First-principles data

[HSE] AgPAsN (space group I2_12_12_1): DOS within ~0.2 eV of E_F = 0.022 states/eV per atom
[r²SCAN] NbVN2 (space group Pmm2), +0.5% strain applied along the [010] axis: DOS within ~0.2 eV of E_F = 0.107 states/eV per atom, strain-induced change in total energy = 0.358 meV/atom, σ (uniaxial, tension positive) = 2.722 GPa
[GGA-PBEsol] Ti3MoSi4 (space group Pmmm): DOS within ~0.2 eV of E_F = 0.605 states/eV per atom
[DFT-LDA] CoNi3Ge2 (space group P4mm): DOS within ~0.2 eV of E_F = 0.679 states/eV per atom
[vdW-DF-C09] TaMoNiAl (space group F-43m), +0.75% strain applied along the [001] axis: DOS within ~0.2 eV of E_F = 0.484 states/eV per atom, mean carrier speed at the Fermi energy = 2.357 10⁵ m/s, strain-induced change in total energy = 0.575 meV/atom, σ (uniaxial, tension positive) = 1.606 GPa
[DFT-LDA] Ca2Ni4AgBi3 (space group P-4m2): DOS within ~0.2 eV of E_F = 0.569 states/eV per atom
[MS-PBEl] Zr2Ti2MoC4 (space group Cm), -4.5% biaxial strain in the (001) plane: DOS within ~0.2 eV of E_F = 0.438 states/eV per atom
[GGA-PBEsol] TiAu2 (space group I4/mmm), +3.6% shear deformation between [100] and [001]: DOS within ~0.2 eV of E_F = 0.619 states/eV per atom, mean carrier speed at the Fermi energy = 2.008 10⁵ m/s, spin polarization near E_F = 28.64 %, largest atomic spin magnetic moment = 0.219 μ_B, strain-induced change in total energy = 5.381 meV/atom, stress in shear = 2.910 GPa
[GGA-PBEsol] WNb2Mo4 (space group R3m): DOS within ~0.2 eV of E_F = 0.831 states/eV per atom
[WC] Cu2In3Bi (space group Fmm2): DOS within ~0.2 eV of E_F = 0.394 states/eV per atom
[MS1] In5N2Sb3 (space group Imm2), -0.8% strain applied along the [010] axis: DOS within ~0.2 eV of E_F = 0.236 states/eV per atom
[SCAN] Ti3Fe4Ga (space group P4/mmm): DOS within ~0.2 eV of E_F = 0.375 states/eV per atom
[r²SCAN] InCo2AsP (space group Fmm2): DOS within ~0.2 eV of E_F = 0.622 states/eV per atom
[GGA-PBEsol] Zn8Sn (space group I4/mmm): DOS within ~0.2 eV of E_F = 0.285 states/eV per atom
[BEEF-vdW] TiWNiAl5 (space group P2): DOS within ~0.2 eV of E_F = 0.616 states/eV per atom
[BEEF-vdW] TaPt2Ni (space group I4/mmm), +2% strain applied along the [001] axis: DOS within ~0.2 eV of E_F = 0.435 states/eV per atom, mean carrier speed at the Fermi energy = 4.751 10⁵ m/s, strain-induced change in total energy = 4.245 meV/atom, σ (uniaxial, tension positive) = 4.625 GPa
[PBEsol+D3(BJ)] Bi4Sb3Se (space group Pm), same cell size and shape as Bi4As3Se: DOS within ~0.2 eV of E_F = 0.434 states/eV per atom
[BEEF-vdW] Al2GeO2 (space group I4/mmm): DOS within ~0.2 eV of E_F = 0.281 states/eV per atom
[HSE] Ir8Ni (space group I4/mmm): DOS within ~0.2 eV of E_F = 0.848 states/eV per atom
[HSE] anti-ThCr2Si2-type Gd2BiO2, +4.5% shear deformation between [001] and [100]: DOS within ~0.2 eV of E_F = 0.107 states/eV per atom, spin polarization near E_F = -1.47 %, largest atomic spin magnetic moment = 6.931 μ_B, strain-induced change in total energy = 2.991 meV/atom, stress in shear = 1.020 GPa
[GGA-PBEsol] UCoP2 (space group P4/nmm), +3% strain applied along the [001] axis: DOS within ~0.2 eV of E_F = 1.610 states/eV per atom, spin polarization near E_F = 55.83 %, largest atomic spin magnetic moment = 1.427 μ_B, strain-induced change in total energy = 3.543 meV/atom, σ (uniaxial, tension positive) = 2.809 GPa
[r²SCAN] Ca2Fe2Ge2C (space group C2/m): DOS within ~0.2 eV of E_F = 0.432 states/eV per atom
[GGA-PBEsol] ZrIr2Au (space group P4/mmm), +1% uniaxial strain along [001]: DOS within ~0.2 eV of E_F = 0.755 states/eV per atom, mean carrier speed at the Fermi energy = 3.390 10⁵ m/s, strain-induced change in total energy = 1.161 meV/atom, σ (uniaxial, tension positive) = 2.334 GPa
[r²SCAN] V5RuGe2 (space group P-4m2), -0.8% strain applied along the [100] axis: DOS within ~0.2 eV of E_F = 0.516 states/eV per atom, strain-induced change in total energy = 0.888 meV/atom, σ (uniaxial, tension positive) = -2.727 GPa
[r²SCAN+rVV10] PdInF6 (space group C2/m) (remark: doubtful: the average over energy may be far from the value at the Fermi level itself, and can even change the other way): DOS within ~0.2 eV of E_F = 0.625 states/eV per atom
[r²SCAN+rVV10] Cr2Mo5 (space group C2/m): DOS within ~0.2 eV of E_F = 0.611 states/eV per atom
[optPBE-vdW] Ca4Ir2Rh2AlGa (space group C2): DOS within ~0.2 eV of E_F = 0.411 states/eV per atom
[mTASK] Zr6AlSi (space group P-6m2): DOS within ~0.2 eV of E_F = 0.520 states/eV per atom
[DFT-LDA] Ru5Ni (space group Cmmm): DOS within ~0.2 eV of E_F = 0.997 states/eV per atom
[vdW-DF2] Nb8Cd (space group I4/mmm): DOS within ~0.2 eV of E_F = 1.181 states/eV per atom
[SG4] Nb2Mo5 (space group I4/mmm): DOS within ~0.2 eV of E_F = 0.539 states/eV per atom
[OFR2] Ti3CoPt2Si3 (space group P3m1), +1% equibiaxial strain in (0001): DOS within ~0.2 eV of E_F = 0.567 states/eV per atom